indium gallium zinc oxide (InGaZnO4) (R3m), (11-20) slab, 6.6-Å-thick slab by DFT (PBE) (remark: doubtful: it includes the strain energy of another functional's geometry) => surface energy σ 0.94 J/m2
AgCuIn4 (Cmme) by DFT (PBEsol) => electronic density of states near the Fermi level (within about 0.4 eV) 0.351 states/eV per atom
Na2PdC2 (P-3m1) by PET-MAD-S 1.6+D3(BJ) (machine-learned potential) => volume 17.3 Å³ per atom
diantimony trisulfide (Sb2S3) (R-3m), two-dimensional structure, layer count 1 by r2SCAN+D4 => E_vac − E_CBM 4.96 eV
ε-Cu3Sn (Pmmn), (100) slab, 4.3-Å-thick slab by DFT (PBEsol) => avg. NN distance rNN 2.591 Å, distance between the top and bottom atomic planes of the slab 2.642 Å, closest atom–atom distance 2.531 Å
Zn4SnGeSi2O12 (R3) by PBE+D3(BJ) (remark: doubtful: it includes the strain energy of another functional's geometry) => ΔHf -1.83 eV/atom
TiTaC2 (R-3m), (10-10) slab, 5.4-Å-thick slab by DFT (PBE) => E_vac − EF 4.21 eV
AlSb, neutral Al-on-Sb antisite in a sheet, 36-atom cell, Al-rich by DFT (PBEsol) (remark: doubtful: a reported test of magnetic order or of stability may not show what is said of it) => energy of formation 0.45 eV